Computed values

Task: estimate the RPBE//rev-vdW-DF2 result for the reaction Ir(CH2CHCHCH2)(Cp)* → Ir(Cp)* + CH2CHCHCH2* on Ir(111) precovered with 5.6 NH per nm² (A = 1.61 nm²) (remark: the layer rearranges into a lower form than its reference; the layer has a lower arrangement that the search missed; counts from the reactant's rearranged layer; the top may be too high, as its layer is in a higher form than the reactant's; the search may have missed a lower arrangement of the layer; DFT didn't follow the whole path; the reactant is unbound in this method, so this means little).
Answer: activation barrier relative to the adsorbed reactant 2.90 eV

Task: estimate the r²SCAN+rVV10//rev-vdW-DF2 result for CH3C(O)O* → CH2C(O)O* + H* on Rh(100) (remark: the same calculation in rev-vdW-DF2 missed its lab check).
Answer: activation barrier relative to the adsorbed reactant 0.46 eV

Task: estimate the r²SCAN+rVV10//rev-vdW-DF2 result for the (CH3)2NNH2* → CH3N(CH2)NH2* + H* reaction on toluene-precovered (1.1 toluene/nm²) Mo(110) (A = 1.75 nm²) (remark: the same calculation in rev-vdW-DF2 missed its lab check on clean surfaces' barriers).
Answer: activation barrier relative to the adsorbed reactant 0.47 eV

Task: estimate the rev-vdW-DF2 result for the reaction CH3CH2OH* → CH2CH2OH* + H* on Ru(0001) precovered with 5.9 Cl per nm² (1.02 nm² cell) (remark: this method missed its lab check on clean surfaces' barriers; the barrier may be too high, as the path starts above the reactants' lowest state).
Answer: activation barrier relative to the adsorbed reactant 0.81 eV, activation barrier for the back reaction starting from separately adsorbed products 0.59 eV and transition-state destabilization relative to the clean surface, both energies referenced to the gas (positive = less stable) 0.08 eV